DFT results

oxidative attack of H2O2 on the Si–Ge bond of the Si(OH)2F–GeH3 cluster model of SiGe in water, 3 further explicit waters, etchant at 1 mol/L, multistep oxidation
functional: r2SCAN-D4/SMD//B3LYP-D4
remark: this method missed its lab check
complexation free energy at 25 °C (reactant complex minus separated reactants): 12.3 kJ mol⁻¹
ΔG(INT) vs. separated reactants (adduct, 25 °C): 40.1 kJ mol⁻¹
Gibbs free energy of TS2 (Ge–O bond formation, Si–Ge and O–O bond cleavage, H transfer) relative to the separated reactants at 25 °C: 33.6 kJ mol⁻¹
ΔG(separated reactants → product complex) at 25 °C: -456.4 kJ mol⁻¹

the aqueous cleavage of the Si-O bond of Si(CH3)(OH)2-OSiH3 (a cluster model of a low-k organosilicate) by two HF, 3 further explicit waters, etchant at 1 mol/L, its parts already together, associative path
functional: ωB97M-V/C-PCM//B3LYP-D4
remark: this method missed its lab check
complexation free energy at 25 °C (reactant complex minus separated reactants): 28.6 kJ mol⁻¹

aqueous cleavage of the Ge-H bond of Ge(GeH3)3-H (a cluster model of germanium) by F⁻ with NH4⁺, 3 further explicit waters, etchant at 1 mol/L, its parts already together, direct path with no adduct
functional: LC-ωPBE-D3(BJ)/SMD//B3LYP-D4
remark: this method missed its lab check
complexation free energy at 25 °C (reactant complex minus separated reactants): 21.3 kJ mol⁻¹
activation free energy ΔG‡ for Ge–H scission with Ge–F bond formation and H transfer at 25 °C (referenced to infinitely separated reactants): 156.4 kJ mol⁻¹
ΔG(separated reactants → product complex) at 25 °C: 61.3 kJ mol⁻¹

the aqueous cleavage of the Ge-Ge bond of Ge(GeH3)2(OH)-GeH3 (a cluster model of germanium) by acid hydrolysis with H3O⁺, 3 further explicit waters, etchant at 1 mol/L, direct path with no adduct
functional: PBE0-D3(BJ)/SMD//B3LYP-D4
remark: this method missed its lab check; probably too high, as the hydronium must stay beside the bond
complexation free energy at 25 °C (reactant complex minus separated reactants): 9.6 kJ mol⁻¹
ΔGTS (relative to separated reactants, Ge-O formation, Ge-Ge cleavage, H transfer, T = 25 °C): 164.6 kJ mol⁻¹
ΔG(separated reactants → product complex) at 25 °C: 31.9 kJ mol⁻¹